First-principles data

At the HSE06 hybrid DFT level, Mn3GeO4 (space group Pmn21) shows a theoretical band-gap energy of 2.59 eV.
According to r2SCAN meta-GGA, Sc2GaTe (space group Cmcm) has a theoretical band-gap energy of 0.00 eV.